HSE06 ΔSCF on r²SCAN+rVV10 geometries gives a surface Si atom (bonded to 3 O, and to O of the adsorbate; 1.6 Å below the adsorbate-free surface's top heavy atom) beside reacted O3 (split into H2NO (with NH2 from the slab, with no bond to the surface) and O2 (on Si)) on (101) surface of α-cristobalite SiO2 with NH2 at a coverage of 4.9 nm⁻² (coverage 0.61 per nm²) (remark: its lab check passed, but had no case like this; one of several forms of this termination; the surface is metastable, as it has a lower form; other products may be lower) a BE(Si 2p3/2) relative to E_vac of the surface prior to adsorption (single-line experimental calibration) of 107.12 eV and a silicon 2p3/2 core-electron binding energy shift (ΔCEBE) from the same level in the substrate of 0.08 eV. r²SCAN ΔSCF on r²SCAN+rVV10 geometries predicts that a Si atom (in C7H18NSi, which has no bond to the surface; bonded to N and 3 C) of reacted trimethyl(pyrrolidino)silane (turned into C7H18NSi (with H from the slab, with no bond to the surface)) on hydroxylated anatase TiO2(001) slab with 4.7 terminally bound OH per nm² of surface (coverage 0.78 per nm²) (remark: its lab check passed, but had no case like this; the real surface's full reconstruction is left out; other products may be lower) has a BE(Si 2p3/2) relative to E_vac of the surface prior to adsorption (single-line experimental calibration) of 107.30 eV. PBEsol ΔSCF on r²SCAN+rVV10 geometries gives a surface Si atom (bonded to Si and 4 Ti, and to Zr of the adsorbate; 0.3 Å below the adsorbate-free surface's top heavy atom) beside intact adsorbed Zr(NMe2)4 on clean C54 TiSi2(001) surface (coverage 0.64 per nm²) (remark: its lab check passed, but had no case like this; the thin slab distorts; the surface is metastable, as it has a lower form; a bond of the surface opens) a BE(Si 2p3/2) relative to the Fermi edge with single-line experimental calibration of 98.90 eV and a silicon 2p3/2 core-electron binding energy shift (ΔCEBE) from the same level in the substrate of -0.26 eV. PBEsol ΔSCF on r²SCAN+rVV10 geometries predicts that a surface Si atom (bonded to Cl and 2 Si, and to C of the adsorbate; 2.0 Å below the adsorbate-free surface's top heavy atom) beside reacted C2H4 (inserted into a surface Ge-Si bond) on chlorine-passivated Si0.5Ge0.5(100)-2×1 surface (one Cl on each dimer atom) (coverage 0.82 per nm²) (remark: one random arrangement of the alloy; other products may be lower) has a BE(Si 2p3/2) relative to E_vac of the surface prior to adsorption (single-line experimental calibration) of 106.02 eV and a silicon 2p3/2 core-electron binding energy shift (ΔCEBE) from the same level in the substrate of 0.65 eV. PBEsol ΔSCF on r²SCAN+rVV10 geometries gives a surface Si atom (bonded to 4 Ni and Si, and to O of the adsorbate; level with the adsorbate-free surface's top heavy atom) beside intact adsorbed AlMe2(OiPr) on bare NiSi(010), in the setting Pnma, whose b is the shortest axis (coverage 0.44 per nm²) (remark: its lab check passed, but had no case like this; the thin slab distorts; the surface is metastable, as it has a lower form; at best metastable, as a reacted form is lower) a BE(Si 2p3/2) relative to the Fermi edge with single-line experimental calibration of 100.25 eV and a silicon 2p3/2 core-electron binding energy shift (ΔCEBE) from the same level in the substrate of 0.48 eV. PBEsol ΔSCF on r²SCAN+rVV10 geometries predicts that a Si atom (in SiH3; bonded to 3 H, and to 2 Ti of the surface) of the adsorbed product of the step SiH4 → SiH3* + H* on bare (100) face of TiN (coverage 0.86 per nm²) (remark: its lab check passed, but had no case like this; the program warned about the relaxation's electronic state; the product may have lower forms) has a BE(Si 2p3/2) relative to the Fermi edge with single-line experimental calibration of 99.68 eV. r²SCAN ΔSCF on r²SCAN+rVV10 geometries predicts that a surface Si atom (bonded to N and Si, and to 2 O of the adsorbate; 0.9 Å below the adsorbate-free surface's top heavy atom) beside reacted RuO4 (split into ORu (on Si) and 3 × O (on Si)) on Si(100)-(2×1) with one NH2 and one H coadsorbed on each dimer in a non-alternating arrangement along the row (coverage 0.85 per nm²) (remark: its lab check passed, but had no case like this; other products may be lower) has a BE(Si 2p3/2) relative to E_vac of the surface prior to adsorption (single-line experimental calibration) of 105.48 eV, a silicon 2p3/2 core-electron binding energy shift (ΔCEBE) from the same level in the substrate of 2.23 eV, an initial-state component of the Si 2p3/2 binding energy shift with respect to the substrate line of 1.02 eV and a final-state component of the Si 2p3/2 CLS (referenced to the substrate line) of 1.21 eV. RPBE ΔSCF on r²SCAN+rVV10 geometries gives a surface Si atom (bonded to 3 Co and Si, and to N of the adsorbate; 0.1 Å above the adsorbate-free surface's top heavy atom) beside intact adsorbed Al(NMe2)3 on (111)-oriented CoSi2 with a bare surface ending in the atomic planes Si, Co, Si (coverage 0.91 per nm²) (remark: its lab check passed, but had no case like this) a BE(Si 2p3/2) relative to the Fermi edge with single-line experimental calibration of 99.56 eV and a silicon 2p3/2 core-electron binding energy shift (ΔCEBE) from the same level in the substrate of 0.06 eV. PBEsol ΔSCF on r²SCAN+rVV10 geometries predicts that a surface Si atom (bonded to 3 N, and to F of the adsorbate; 0.2 Å below the adsorbate-free surface's top heavy atom) beside reacted BF3 (split into BF2 (on N and Si) and F (on Si)) on bare (0001) face of beta-Si3N4 (coverage 0.67 per nm²) (remark: its lab check passed, but had no case like this; the surface is metastable, as it has a lower form; other products may be lower) has a BE(Si 2p3/2) relative to E_vac of the surface prior to adsorption (single-line experimental calibration) of 108.12 eV and a silicon 2p3/2 core-electron binding energy shift (ΔCEBE) from the same level in the substrate of 1.39 eV. HSE06 ΔSCF on r²SCAN+rVV10 geometries predicts that a Si atom (bonded to 4 F, and to O of the surface) of intact adsorbed SiF4 on bare monoclinic HfO2(-111) (coverage 0.76 per nm²) (remark: its lab check passed, but had no case like this; at best metastable, as a reacted form is lower) has a BE(Si 2p3/2) relative to E_vac of the surface prior to adsorption (single-line experimental calibration) of 109.00 eV. r²SCAN ΔSCF on r²SCAN+rVV10 geometries predicts that a Si atom (in C3H9Si; bonded to 3 C, and to F of the surface) of reacted SiMe3Cl (split into C3H9Si (on F) and Cl (on Ga)) on fluorinated β-Ga2O3(010) surface carrying 2.9 terminal plus 8.7 bridging F per nm² (coverage 0.73 per nm²) (remark: its lab check passed, but had no case like this; the surface is metastable, as it has a lower form; other products may be lower) has a BE(Si 2p3/2) relative to E_vac of the surface prior to adsorption (single-line experimental calibration) of 107.50 eV.